RPBE run on diffusion of O along the boundary of a Σ7 (321)[-111] symmetric tilt bicrystal of fcc Cu (remark: the same calculation in r2SCAN missed its lab check) finished: substitutional oxygen energy relative to the most stable oxygen state there = 0.10 eV, relative energy of interstitial O, referenced to the most stable O state there = 0.00 eV